## bare (100) face of Si with tilted dimers in p(2×2) periodicity, one impact of a neutral 25 eV H atom, perpendicular impact, aimed 1.79 Å laterally from a surface Si atom at the very top and 0.84 Å from a deeper Si atom 1.4 Å beneath the top, 0 K slab
RPBE on r2SCAN geometries results
remark: not checked against measurements; the pseudopotentials make the closest collision's repulsion too low; a longer run might end differently; one trajectory, not a mean; too near zero to tell its sign
post-impact energy of the relaxed slab and all species leaving it, kinetic energy excluded, with respect to the original slab and the isolated projectile: 0.40 eV